DFT results

V6InSn (Pm-3), (210) surface by r2SCAN meta-GGA → surface energy σ 2.03 J/m2